Simulation summary

rSCAN predicts that NbTa2Hf2C5 (R-3m) has a density of states within about 0.2 eV of the Fermi level of 0.244 states/eV per atom.